Simulation summary

We ran PBE+D3(BJ) on BiSbSTe2 [R3m] and found that its a-axis lattice constant is 4.212 angstrom, its lattice parameter c is 28.85 angstrom, its crystal density is 6.946 g/cm^3 and its average nearest-neighbor distance ⟨dNN⟩ is 2.944 angstrom.